{"compound": "polar o-Hf0.5Zr0.5O2 with 6.25% of the cations replaced by Gd and 1.56% of the O sites left vacant as compensation", "system": "(001)-oriented film at -1% epitaxial strain, biaxial, one Hf15Zr15Gd2O63 special quasirandom structure, uniform switching through the t-phase", "method": "DFT-r2SCAN", "remark": "the same calculation in r2SCAN+rVV10 missed its lab check; real films switch at far lower fields", "intrinsic coercive field from the path's steepest slope (forward) [MV/cm]": 10.7, "intrinsic coercive field from the path's steepest slope (backward) [MV/cm]": 6.8}